Computed values

According to r²SCAN+D3(BJ), Zr2SnSe3S3 (space group P1) has a D_calc of 4.732 g/cc, a mean nearest-neighbour (NN) spacing of 2.589 angstrom, a length of lattice vector a of 6.106 angstrom, a b-axis lattice constant of 6.455 angstrom, a lattice constant c of 6.495 angstrom and an average Sn-site bond length (6 nearest neighbors) of 2.647 angstrom.
According to r²SCAN, AgPdYMg (space group F-43m) has a D_calc of 6.798 g/cc, a mean nearest-neighbour (NN) spacing of 2.962 angstrom, a length of lattice vector a of 6.840 angstrom and an average Ag-site bond length (8 nearest neighbors) of 2.962 angstrom.
According to r²SCAN, TaIrAuNi (space group I-4m2) has a D_calc of 17.78 g/cc, a mean nearest-neighbour (NN) spacing of 2.735 angstrom, a length of lattice vector a of 3.867 angstrom, a lattice constant c of 7.853 angstrom and an average Au-site bond length (12 nearest neighbors) of 2.749 angstrom.
At the r²SCAN level, InGa3Al2N6 (space group Pmm2) shows a D_calc of 5.484 g/cc, a mean nearest-neighbour (NN) spacing of 1.928 angstrom, a length of lattice vector a of 3.199 angstrom, a b-axis lattice constant of 9.679 angstrom, a lattice constant c of 4.519 angstrom and an average N-site bond length (4 nearest neighbors) of 1.967 angstrom.
According to r²SCAN, PtRh3 (space group P4/mmm) has a D_calc of 14.83 g/cc, a mean nearest-neighbour (NN) spacing of 2.678 angstrom, a length of lattice vector a of 2.708 angstrom, a lattice constant c of 7.693 angstrom and an average Rh-site bond length (12 nearest neighbors) of 2.702 angstrom.
According to HSE06, Co4As2P2SeS3 (space group P1) has a D_calc of 6.169 g/cc, a mean nearest-neighbour (NN) spacing of 2.237 angstrom, a length of lattice vector a of 5.512 angstrom, a b-axis lattice constant of 5.513 angstrom, a lattice constant c of 5.515 angstrom and a mean P–neighbor distance (4 nearest neighbors) of 2.252 angstrom.
At the r²SCAN level, ordered CdTe0.75Se0.25 (space group Amm2) shows a D_calc of 5.358 g/cc, a mean nearest-neighbour (NN) spacing of 2.750 angstrom, a length of lattice vector a of 4.596 angstrom, a b-axis lattice constant of 11.23 angstrom, a lattice constant c of 10.94 angstrom and an average Cd-site bond length (4 nearest neighbors) of 2.801 angstrom.
At the r²SCAN level, NiSc2P (space group Amm2) shows a D_calc of 4.465 g/cc, a mean nearest-neighbour (NN) spacing of 2.532 angstrom, a length of lattice vector a of 3.755 angstrom, a b-axis lattice constant of 3.654 angstrom, a lattice constant c of 9.735 angstrom and an average P-site bond length (9 nearest neighbors) of 2.653 angstrom.
At the r²SCAN level, ordered Ca0.25Sr0.75S (space group P4/mmm) shows a D_calc of 3.373 g/cc, a mean nearest-neighbour (NN) spacing of 2.933 angstrom, a length of lattice vector a of 4.222 angstrom, a lattice constant c of 11.91 angstrom and an average Ca-site bond length (6 nearest neighbors) of 2.956 angstrom.
At the r²SCAN level, ZnPdPtZr (space group Imm2) shows a D_calc of 11.60 g/cc, a mean nearest-neighbour (NN) spacing of 2.771 angstrom, a length of lattice vector a of 4.525 angstrom, a b-axis lattice constant of 4.527 angstrom, a lattice constant c of 6.402 angstrom and an average Pd-site bond length (8 nearest neighbors) of 2.772 angstrom.
According to r²SCAN, ZnPdPtTi (space group I-4m2) has a D_calc of 11.80 g/cc, a mean nearest-neighbour (NN) spacing of 2.714 angstrom, a length of lattice vector a of 3.972 angstrom, a lattice constant c of 7.402 angstrom and an average Ti-site bond length (12 nearest neighbors) of 2.746 angstrom.
At the r²SCAN level, Al3ZnZr2 (space group R-3m) shows a D_calc of 5.269 g/cc, a mean nearest-neighbour (NN) spacing of 2.772 angstrom, a length of lattice vector a of 5.305 angstrom, a lattice constant c of 12.75 angstrom and an average Zr-site bond length (16 nearest neighbors) of 3.126 angstrom.
At the HSE06 level, NaBGeO4 (space group I-4) shows a D_calc of 3.524 g/cc, a mean nearest-neighbour (NN) spacing of 1.628 angstrom, a length of lattice vector a of 4.812 angstrom, a lattice constant c of 6.934 angstrom and an average Na-site bond length (4 nearest neighbors) of 2.281 angstrom.
According to r²SCAN, Y5Ta2O12 (space group C2/m) has a D_calc of 6.509 g/cc, a mean nearest-neighbour (NN) spacing of 2.126 angstrom, a length of lattice vector a of 12.37 angstrom, a b-axis lattice constant of 5.853 angstrom, a lattice constant c of 7.373 angstrom and an interaxial angle β in the conventional cell of 107.4 degrees.
At the r²SCAN level, AuNaSe (space group F-43m) shows a D_calc of 7.465 g/cc, a mean nearest-neighbour (NN) spacing of 2.785 angstrom, a length of lattice vector a of 6.431 angstrom and an average Au-site bond length (4 nearest neighbors) of 2.785 angstrom.
According to r²SCAN, GaRhLa (space group C2/m) has a D_calc of 8.034 g/cc, a mean nearest-neighbour (NN) spacing of 2.634 angstrom, a b-axis lattice constant of 4.204 angstrom, a lattice constant c of 7.276 angstrom, an interaxial angle β in the conventional cell of 124.8 degrees and an average Rh-site bond length (10 nearest neighbors) of 3.008 angstrom.
According to PBEsol, InAg2Ta (space group P2/m) has a D_calc of 11.77 g/cc, a mean nearest-neighbour (NN) spacing of 2.752 angstrom, a length of lattice vector a of 2.847 angstrom, a b-axis lattice constant of 4.684 angstrom, a lattice constant c of 5.439 angstrom and an interaxial angle β in the conventional cell of 95.58 degrees.
At the r²SCAN level, CuCdSb2 (space group Amm2) shows a D_calc of 6.915 g/cc, a mean nearest-neighbour (NN) spacing of 2.708 angstrom, a length of lattice vector a of 4.574 angstrom, a b-axis lattice constant of 5.261 angstrom, a lattice constant c of 8.372 angstrom and an average Cd-site bond length (7 nearest neighbors) of 2.850 angstrom.
At the r²SCAN level, Hg5Cd2Te7 (space group R3m) shows a D_calc of 7.098 g/cc, a mean nearest-neighbour (NN) spacing of 2.843 angstrom, a length of lattice vector a of 4.648 angstrom, a lattice constant c of 79.55 angstrom and an average Cd-site bond length (4 nearest neighbors) of 2.841 angstrom.
According to r²SCAN, CuPtMg4Ge2 (space group P-6m2) has a D_calc of 5.926 g/cc, a mean nearest-neighbour (NN) spacing of 2.674 angstrom, a length of lattice vector a of 4.346 angstrom, a lattice constant c of 8.586 angstrom and an average Cu-site bond length (11 nearest neighbors) of 2.786 angstrom.
At the r²SCAN level, WTiC2 (space group R3m) shows a D_calc of 10.32 g/cc, a mean nearest-neighbour (NN) spacing of 2.146 angstrom, a length of lattice vector a of 3.005 angstrom, a lattice constant c of 15.79 angstrom and an average W-site bond length (6 nearest neighbors) of 2.183 angstrom.
According to r²SCAN, Ga2NiBa (space group R-3m) has a D_calc of 6.152 g/cc, a mean nearest-neighbour (NN) spacing of 2.713 angstrom, a length of lattice vector a of 4.171 angstrom, a lattice constant c of 18.03 angstrom and an average Ni-site bond length (6 nearest neighbors) of 2.466 angstrom.
At the PBEsol level, V3Se (space group Pm-3n) shows a D_calc of 7.578 g/cc, a mean nearest-neighbour (NN) spacing of 2.402 angstrom, a length of lattice vector a of 4.666 angstrom and an average V-site bond length (14 nearest neighbors) of 2.711 angstrom.
At the r²SCAN level, In4NP3 (space group Cm) shows a D_calc of 5.139 g/cc, a mean nearest-neighbour (NN) spacing of 2.363 angstrom, a length of lattice vector a of 13.32 angstrom, a b-axis lattice constant of 4.014 angstrom, a lattice constant c of 6.958 angstrom and an interaxial angle β in the conventional cell of 100.5 degrees.
According to r²SCAN, VHf3N4 (space group Pmm2) has a D_calc of 12.21 g/cc, a mean nearest-neighbour (NN) spacing of 2.203 angstrom, a length of lattice vector a of 3.063 angstrom, a b-axis lattice constant of 5.394 angstrom, a lattice constant c of 5.289 angstrom and an average V-site bond length (6 nearest neighbors) of 2.186 angstrom.
According to r²SCAN, Mo3Ta2NbC6 (space group P-3m1) has a D_calc of 10.48 g/cc, a mean nearest-neighbour (NN) spacing of 2.203 angstrom, a length of lattice vector a of 3.127 angstrom, a lattice constant c of 15.24 angstrom and an average Mo-site bond length (6 nearest neighbors) of 2.206 angstrom.
According to PBEsol, Pb2AlDyMg (space group P3m1) has a D_calc of 7.700 g/cc, a mean nearest-neighbour (NN) spacing of 2.914 angstrom, a length of lattice vector a of 4.606 angstrom, a lattice constant c of 7.373 angstrom and an average Dy-site bond length (6 nearest neighbors) of 3.161 angstrom.
At the r²SCAN level, GaAu2CaGe (space group I4mm) shows a D_calc of 9.397 g/cc, a mean nearest-neighbour (NN) spacing of 2.696 angstrom, a length of lattice vector a of 4.470 angstrom, a lattice constant c of 10.20 angstrom and an average Au-site bond length (4 nearest neighbors) of 2.595 angstrom.
At the r²SCAN level, CuV (space group Cmmm) shows a D_calc of 7.596 g/cc, a mean nearest-neighbour (NN) spacing of 2.473 angstrom, a length of lattice vector a of 6.237 angstrom, a b-axis lattice constant of 6.359 angstrom, a lattice constant c of 2.524 angstrom and an average Cu-site bond length (13 nearest neighbors) of 2.674 angstrom.
At the r²SCAN level, In2Ni2Sb (space group P-3m1) shows a D_calc of 8.633 g/cc, a mean nearest-neighbour (NN) spacing of 2.664 angstrom, a length of lattice vector a of 4.380 angstrom, a lattice constant c of 5.427 angstrom and an average Ni-site bond length (7 nearest neighbors) of 2.705 angstrom.
According to r²SCAN, MgSrBr2 (space group R-3m) has a D_calc of 2.310 g/cc, a mean nearest-neighbour (NN) spacing of 3.301 angstrom, a length of lattice vector a of 4.442 angstrom, a lattice constant c of 34.30 angstrom and an average Mg-site bond length (2 nearest neighbors) of 4.083 angstrom.
According to r²SCAN, Cs5HBr3F (space group Cm) has a D_calc of 3.747 g/cc, a mean nearest-neighbour (NN) spacing of 3.256 angstrom, a length of lattice vector a of 16.30 angstrom, a b-axis lattice constant of 4.775 angstrom, a lattice constant c of 12.01 angstrom and an interaxial angle β in the conventional cell of 118.7 degrees.